Computed values

crystal  method  remark  static dielectric constant
amorphous 66.7SiO₂–23.3B₂O₃–10Al₂O₃ (mol%)  r2SCAN  a learned potential made the glass  3.96
amorphous Si78Mg22 oxynitride with 15% N  r2SCAN  a learned potential made the glass  6.00
amorphous Si₀.₆₅Al₀.₃₅O₀.₇₃N₀.₇₃  r2SCAN  a learned potential made the glass  8.26
amorphous N₄₀Si₃₉H₂₁ (2.855 g/cc)  r2SCAN  a learned potential made the glass  9.66
amorphous 86ZrO₂–14TiO₂ (mol%)  r2SCAN  a learned potential made the glass  23.1
amorphous N₃₆H₃₀B₁₈Si₁₆ (2.708 g/cc)  r2SCAN  a learned potential made the glass  9.29
amorphous 83.5La₂O₃–16.5ZrO₂ (mol%)  r2SCAN  a learned potential made the glass  26.2
amorphous 51.3ZnO–25.6GeO₂–20.5WO₃–2.6Al₂O₃ (mol%)  r2SCAN  a learned potential made the glass  10.1
amorphous B₀.₅Si₀.₅O₁.₅N₀.₁₆₇  r2SCAN  a learned potential made the glass  3.88
amorphous Si₂₅Te₅₀Se₂₅  r2SCAN  a learned potential made the glass  13.8
amorphous Si25Sb15Se60  r2SCAN  a learned potential made the glass  9.43
amorphous Si32Te50S18  r2SCAN  a learned potential made the glass  9.07
amorphous As40Sb25Se35  r2SCAN  a learned potential made the glass  18.7
amorphous 87.6ZnO–6.7Ga₂O₃–5.6Al₂O₃ (mol%)  r2SCAN  a learned potential made the glass  12.0
amorphous 55.1SiO₂–26.8Y₂O₃–18.1Al₂O₃ (mol%)  r2SCAN  a learned potential made the glass  9.74
amorphous 71ZnO–15GeO₂–14WO₃ (mol%)  r2SCAN  a learned potential made the glass  12.4
amorphous Si₀.₉₁Al₀.₀₉O₀.₁₃₅N₁.₂₁₃  r2SCAN  a learned potential made the glass  8.96
amorphous Ge20In20Se60  r2SCAN  a learned potential made the glass  15.0
amorphous Si53Al19Ba18Ca10 oxynitride with 18% N  r2SCAN  a learned potential made the glass  8.79
amorphous 97.4SiO₂–2.6P₂O₅ (mol%)  r2SCAN  a learned potential made the glass  3.82
amorphous 67.4SiO₂–23.9ZnO–8.7Al₂O₃ (mol%)  r2SCAN  a learned potential made the glass  5.64
amorphous 48.5ZnO–24.7GeO₂–23.7SnO₂–3.1In₂O₃ (mol%)  r2SCAN  a learned potential made the glass  12.8
amorphous Si₀.₆₉Mg₀.₃₁O₀.₆₇₆N₀.₆₇₆  r2SCAN  a learned potential made the glass  8.45
amorphous 88.3SiO₂–11.7B₂O₃ (mol%)  r2SCAN  a learned potential made the glass  3.70
amorphous Hf₀.₅₂Sc₀.₂₄Si₀.₁₇Al₀.₀₇O₀.₇₃₈N₀.₇₃₈  r2SCAN  a learned potential made the glass  20.7
amorphous Mg₀.₅Si₀.₅O₀.₉₁₃N₀.₃₉₁  r2SCAN  a learned potential made the glass  8.45
amorphous Si₀.₇₂B₀.₂₈O₀.₇₂₆N₀.₇₅₆  r2SCAN  a learned potential made the glass  5.98
amorphous 50PbO–40BaO–10TeO₂ (mol%)  r2SCAN  a learned potential made the glass  15.0
amorphous ZrO₂  r2SCAN  a learned potential made the glass  25.9
amorphous 55.1Al₂O₃–31.8B₂O₃–13.1ZrO₂ (mol%)  r2SCAN  a learned potential made the glass  7.79
amorphous Ga₂₀Ge₁₈S₅₀Se₁₂  r2SCAN  a learned potential made the glass  9.10
amorphous 59.2SiO₂–22.5TiO₂–10.1Y₂O₃–8.3La₂O₃ (mol%)  r2SCAN  a learned potential made the glass  12.0